compound & space group & case & functional & remark & result \\
\hline
intermetallic LiAu & P4/nmm, tetragonal & 2/2 SL & DFT (r2SCAN) & - & density ρ 10.58 g/cc; ⟨dNN⟩ 2.651 Å; lattice parameter a 3.370 Å; c lattice constant 5.636 Å; mean nearest-neighbour (NN) distance of lithium for a coordination number of 8 2.741 Å; mean nearest-neighbour (NN) distance of gold for a coordination number of 8 2.766 Å \\
In2Al3P5 & I-4m2 & at 2 GPa & hybrid DFT (HSE06) & - & lowest optical phonon frequency at Γ (imaginary shown as negative) 60.77 cm⁻¹ \\
yttrium indium gallium nitride (YInGa2N4) & I-4, tetragonal & -3.6% (001) biaxial strain, out-of-plane dimension fixed & DFT (r2SCAN) & - & ⟨dNN⟩ 1.976 Å; shortest bond length from In to its first coordination sphere 2.125 Å; first-shell In bond distance (max.) 2.125 Å \\
CaFeOSe & P2_1, monoclinic & - & PET-OMat-S+D3(BJ) (machine-learned potential) & doubtful & cell volume per atom 18.1 Å³ per atom \\
copper aluminum telluride (CuAlTe2) & Pm, monoclinic & P = 1.5 GPa & PET-OMAD-S+D3(BJ) (machine-learned potential) & doubtful & lowest optical phonon frequency at Γ (imaginary shown as negative) 34.64 cm⁻¹ \\
ordered GaP0.75Sb0.25 & I-42m, tetragonal & - & DFT-PBEsol & - & calculated band gap 0.83 eV \\
Mg3Hf2Ru & P4/mmm & - & DFT (LDA) & - & density of states N(E) averaged over approximately EF ± 0.2 eV 0.853 states/eV per atom \\
beryllium zinc telluride (BeZn4Te5) & I-4m2, tetragonal & - & PET-MAD-S 1.6 (machine-learned potential) & - & cell volume per atom 27.3 Å³ per atom \\
Ga4PAsSb2 & Pmm2 & - & DFT (LDA) & doubtful: the gap is so narrow that the bands may be inverted & directional harmonic mean hole mass ⟨1/mh*⟩⁻¹ 0.048 m_e \\
lutetium copper tin sulfide (LuCuSnS3) & P2_1/m, monoclinic & - & DFT-PBEsol & - & ε(0) 38.1 \\
intermetallic Nb3Mo2Rh & P4/mmm, tetragonal & - & hybrid DFT (HSE06) & - & density of states N(E) averaged over approximately EF ± 0.2 eV 0.447 states/eV per atom \\
intermetallic Zr3CoNi2Al3 & P-62m, hexagonal & - & BEEF-vdW & - & formation energy per atom -0.61 eV/atom \\